Calculated properties

According to r2SCAN+U, In3CrF6 (space group R-3, no. 148) (remark: without LO-TO splitting) has a highest-frequency Γ mode without LO–TO splitting of 504 cm^-1. At the r2SCAN with spin–orbit coupling level, ZnTe (space group Cmcm, no. 63) (remark: The undoped crystal's own electrons and holes change the coefficient by 10 μV/K or more up to 10²¹ per cm³ at 300 K, up to 10²¹ at 600 K and up to 10²¹ at 900 K, and the second set's often at heavier doping and lower temperature too. Those values hang on the overlap, and on giving electrons and holes the same relaxation time. r2SCAN can close a real gap) shows a thermopower S (undoped, a direction, 300 K) of 10 uV/K, a thermopower S (undoped, a direction, 600 K) of 20 uV/K, a thermopower S (undoped, a direction, 900 K) of 26 uV/K, a thermopower S (undoped, b direction, 300 K) of -4 uV/K, a thermopower S (undoped, b direction, 600 K) of -8 uV/K and a thermopower S (undoped, b direction, 900 K) of -12 uV/K. At the r²SCAN level, Hg2P3Cl (space group C2/c, no. 15) shows a square root of the per-axis mean-square displacement (MSD) of Hg at 298 K of 0.130 Å, a square root of the per-axis mean-square displacement (MSD) of P at 298 K of 0.094 Å and a square root of the per-axis mean-square displacement (MSD) of Cl at 298 K of 0.147 Å. At the r2SCAN with spin–orbit coupling level, alpha-MoSi2 (space group I4/mmm, no. 139) (remark: The undoped crystal's own electrons and holes change the coefficient by 10 μV/K or more up to 10²¹ per cm³ at 300 K, up to 10²¹ at 600 K and up to 10²¹ at 900 K, and the second set's often at heavier doping and lower temperature too. Those values hang on the overlap, and on giving electrons and holes the same relaxation time. HSE06 gives these bands no gap) shows an intrinsic S at 300 K of 0 uV/K, an intrinsic S at 600 K of 0 uV/K and an intrinsic S at 900 K of 1 uV/K. At the r2SCAN+rVV10 level, Ba2SrAl2As4 (space group C2/m) shows a square root of the per-axis mean-square displacement (MSD) of Ba at 0 K of 0.042 Å, a square root of the per-axis mean-square displacement (MSD) of Sr at 0 K of 0.042 Å, a square root of the per-axis mean-square displacement (MSD) of Al at 0 K of 0.054 Å and a square root of the per-axis mean-square displacement (MSD) of As at 0 K of 0.043 Å. At the r²SCAN level, Ta2NiRuSn2 (space group I-42d, no. 122) (at 300 K) shows a median mean free path of heat carriers of 95 nm, a median phonon group velocity (heat-carrying modes) of 2.6 km s⁻¹ and a median heat-carrier lifetime of 29 ps. At the r²SCAN level, Ti2C (space group Fd-3m, no. 227) shows a square root of the per-axis mean-square displacement (MSD) of Ti at 298 K of 0.061 Å and a square root of the per-axis mean-square displacement (MSD) of C at 298 K of 0.067 Å. According to r²SCAN, Li8TaNb7O24 (space group R3) has a sum of the 0 K compliance matrix elements S11 and S12 of 4.52 1/TPa, an elastic compliance S13 at 0 K of -1.25 1/TPa and an elastic compliance S33 at 0 K of 4.88 1/TPa. At the HSE06 with spin–orbit coupling level, p-type transport in thortveitite-type Sc2Ge2O7 (remark: The holes are so heavy that they may hop rather than move in bands, which the calculation assumes) shows a Seebeck coefficient at 300 K and a carrier concentration of 1e+18 cm⁻³ of 782 uV/K, a Seebeck coefficient at 300 K and a carrier concentration of 1e+19 cm⁻³ of 584 uV/K, a Seebeck coefficient at 300 K and a carrier concentration of 1e+20 cm⁻³ of 386 uV/K and a Seebeck coefficient at 300 K and a carrier concentration of 1e+21 cm⁻³ of 194 uV/K. According to HSE06 with spin–orbit coupling, Y4C7 (space group P21/c) has an intrinsic σ/τ at 300 K of 0.0030 ×10¹⁸ per Ω m s, an intrinsic σ/τ at 600 K of 0.19 ×10¹⁸ per Ω m s and an intrinsic σ/τ at 900 K of 0.95 ×10¹⁸ per Ω m s. According to HSE06 with spin–orbit coupling, electrons in PbSeO3 (space group P21/m) has a Seebeck coefficient at 600 K and a carrier concentration of 1e+18 cm⁻³ of -541 uV/K, a Seebeck coefficient at 600 K and a carrier concentration of 1e+19 cm⁻³ of -345 uV/K, a Seebeck coefficient at 600 K and a carrier concentration of 1e+20 cm⁻³ of -163 uV/K and a Seebeck coefficient at 600 K and a carrier concentration of 1e+21 cm⁻³ of -69 uV/K. According to r²SCAN, the Ca 2p core level of Ca2FeN2 (space group C2/m) (reference: calcium, in space group 225) has an EB referred to the valence-band maximum (VBM) of 345.08 eV, a XPS chemical shift of -1.12 eV, a core-level shift in the initial-state approximation of -2.44 eV and a final-state part of the XPS binding energy shift of 1.32 eV.